[r2SCAN meta-GGA] β-Si3N4, O_{i}–H_{i} center, charge +1: net Bader charge of one nitrogen atom located 1.7 Å from the centre of the defect = -1.45 e, net Bader charge of one nitrogen atom located 2.3 Å from the centre of the defect = -2.30 e, net Bader charge of one silicon atom located 2.4 Å from the centre of the defect = 3.06 e, net Bader charge of one silicon atom located 2.6 Å from the centre of the defect = 3.06 e, net Bader charge of one nitrogen atom located 2.6 Å from the centre of the defect = -2.31 e, net Bader charge of one nitrogen atom located 2.7 Å from the centre of the defect = -2.30 e